DFT-r2SCAN run on NiRuF6 [P312], -3% uniaxial strain along [1-100], other dimensions held finished: electronic DOS in a window of about ±0.2 eV centered on the Fermi energy = 0.613 states/eV per atom, spin polarisation in the vicinity of the Fermi level = -100 %, maximum site-projected spin moment = 1.767 μ_B, E_strain = 4.950 meV per atom, stress along the uniaxial loading direction (positive for tension) = -3.865 GPa